Simulation summary

At the PBEsol level, ordered Sn$_{0.25}$Ge$_{0.75}$Te [Cmmm] shows a volume per atom of 28.0 Å³ per atom. According to rVV10, Al$_{2}$NP [R3m] (+3% biaxial strain in the (0001) plane) has a volume per atom of 16.3 Å³ per atom. According to MACE-MPA-0 (machine-learned potential), LiCaHfNbO6 [F-43m] (remark: without LO-TO splitting) has an ω$_{max}$(Γ) of 903 cm⁻¹. According to LDA, CFe$_{2}$ [Pnnm] (+1.5% biaxial strain in the (100) plane) has an electronic density of states near the Fermi level (within about 0.2 eV) of 0.783 states/eV per atom, a spin polarization around the Fermi energy of -55.52 % and a max. atomic spin moment m$_{s}$ of 1.757 μ_B. At the PBEsol level, a sheet of InGaSSe (+0.5% biaxial strain in its plane) shows an electron effective mass m* of 0.21 m_0. According to PBEsol, ClLaTe [P4/nmm] (-3.6% uniaxial strain along [110]) has an E(ε) − E(0) of 12.93 meV per atom and a uniaxial normal stress (compression negative) of -4.326 GPa. According to PBEsol, HfCoNiSi2 [I-4m2] (+0.75% shear strain between [100] and [001]) has an average nearest-neighbor distance ⟨d$_{NN}$⟩ of 2.352 angstrom, a min. Hf–1NN distance of 2.842 angstrom and a maximum first-shell bond length around hafnium of 3.046 angstrom. At the PBE level, Zr3N2 [R-3c] shows an a of 5.655 angstrom, a cell parameter along the c axis of 15.74 angstrom, a density of 6.894 g cm⁻³, an average nearest-neighbor distance ⟨d$_{NN}$⟩ of 2.270 angstrom, a min. Zr–1NN distance of 2.270 angstrom and a maximum first-shell bond length around zirconium of 2.308 angstrom. According to r2SCAN, Hf3ZrN4 [Imm2] (-2% uniaxial strain along [010]) has an electronic density of states near the Fermi level (within about 0.2 eV) of 0.212 states/eV per atom, an E(ε) − E(0) of 8.227 meV per atom and a uniaxial normal stress (compression negative) of -11.28 GPa. At the rigid-ion Morse (force field) level, Ba$_{2}$O$_{6}$SnTi [P4/mmm] (-1% biaxial strain in the (110) plane) shows a volume per atom of 13.3 Å³ per atom. At the HSE06@PBE level, ZnTe [P6222] shows a calculated bandgap energy of 1.28 eV. In the lab, ZnTe (zincblende, F-43m) shows a band gap of 2.3 eV. According to rev-vdW-DF2, Al$_{2}$Au$_{3}$Pd$_{3}$ [R$\bar{3}$m] (remark: doubtful: it includes the strain energy of another functional's geometry) has a formation enthalpy of -0.41 eV per atom. According to PBEsol, Ni4FeRu3 [R-3m] (at 5 GPa) has an electronic density of states near the Fermi level (within about 0.2 eV) of 1.444 states/eV per atom, a spin polarization around the Fermi energy of -14.18 % and a max. atomic spin moment m$_{s}$ of 2.482 μ_B. According to GW (G0W0@PBE), ordered AlP$_{0.5}$As$_{0.5}$ [P3m1] has a calculated bandgap energy of 2.32 eV. At the PBEsol level, GaH$_{4}$Rb [I$\bar{4}$m2] (+4.5% shear strain between [001] and [110]) shows an electron effective mass m* of 0.38 m_0. According to r2SCAN, Th3Cd5 [Cmcm] has a formation enthalpy of -0.13 eV per atom.